Simulation summary

Formula, Case, Functional, Remark, (E_final − E_initial)/A [meV Å⁻²], "Electrostatic potential step change, top minus bottom vacuum [V]"
1L-SnSe₂ on polar 1L-Al₂Se₃ (α-In₂Se₃ type), "commensurate 1×1 on 1×1 cell with the polar layer strained, on reversal of that layer's dipole to point toward SnSe₂ instead of away", HSE06-D3(BJ) on r²SCAN+rVV10 geometries, not checked against measurements, 1.00, 3.753